r2SCAN+U run on O3-NaCoO2 (R-3m), at 600 K finished: third-order force as a percentage of the second-order force for classical thermal displacements = 20, four-phonon percentage of the total scattering rate of heat-carrying phonons = 16, percentage of lattice thermal conductivity from wave-like tunnelling = 2
DFT (r2SCAN) run on Cu2HfTeSeS (C2/m), absolute temperature 300 K finished: third-order force as a percentage of the second-order force for classical thermal displacements = 21, four-phonon percentage of the total scattering rate of heat-carrying phonons = 9, percentage of lattice thermal conductivity from wave-like tunnelling = 4
DFT (r2SCAN) run on Ba2Hf3O8 (C2/m), absolute temperature 300 K finished: third-order force as a percentage of the second-order force for classical thermal displacements = 15, four-phonon percentage of the total scattering rate of heat-carrying phonons = 4, percentage of lattice thermal conductivity from wave-like tunnelling = 5
DFT (r2SCAN) run on YGe3 (Cmcm), absolute temperature 300 K finished: third-order force as a percentage of the second-order force for classical thermal displacements = 20, four-phonon percentage of the total scattering rate of heat-carrying phonons = 30, percentage of lattice thermal conductivity from wave-like tunnelling = 10
r2SCAN+U run on Cu2NiSiO5 (C2/m), absolute temperature 600 K finished: third-order force as a percentage of the second-order force for classical thermal displacements = 21, four-phonon percentage of the total scattering rate of heat-carrying phonons = 26, percentage of lattice thermal conductivity from wave-like tunnelling = 23
r2SCAN+rVV10 run on Ho2CdS4 spinel, absolute temperature 600 K finished: third-order force as a percentage of the second-order force for classical thermal displacements = 28, four-phonon percentage of the total scattering rate of heat-carrying phonons = 20, percentage of lattice thermal conductivity from wave-like tunnelling = 8
DFT (r2SCAN) run on MgB4 (Pnma), at 300 K finished: third-order force as a percentage of the second-order force for classical thermal displacements = 13, four-phonon percentage of the total scattering rate of heat-carrying phonons = 12, percentage of lattice thermal conductivity from wave-like tunnelling = 4
r2SCAN+rVV10 run on Mg2Cd2Te3Se (C2), at 300 K finished: third-order force as a percentage of the second-order force for classical thermal displacements = 23, four-phonon percentage of the total scattering rate of heat-carrying phonons = 19, percentage of lattice thermal conductivity from wave-like tunnelling = 1
DFT (r2SCAN) run on Ca3GeO (Pnma), at 600 K finished: third-order force as a percentage of the second-order force for classical thermal displacements = 21, four-phonon percentage of the total scattering rate of heat-carrying phonons = 24, percentage of lattice thermal conductivity from wave-like tunnelling = 30
DFT (r2SCAN) run on lithium strontium orthosilicate (P3121), absolute temperature 300 K finished: third-order force as a percentage of the second-order force for classical thermal displacements = 16, four-phonon percentage of the total scattering rate of heat-carrying phonons = 4, percentage of lattice thermal conductivity from wave-like tunnelling = 11
DFT (r2SCAN) run on Mo3Al8 (C2/m), absolute temperature 600 K finished: third-order force as a percentage of the second-order force for classical thermal displacements = 16, four-phonon percentage of the total scattering rate of heat-carrying phonons = 6, percentage of lattice thermal conductivity from wave-like tunnelling = 7
r2SCAN+U run on Sr3Fe2O4Cl2 (I4/mmm), absolute temperature 600 K finished: third-order force as a percentage of the second-order force for classical thermal displacements = 23, four-phonon percentage of the total scattering rate of heat-carrying phonons = 15, percentage of lattice thermal conductivity from wave-like tunnelling = 22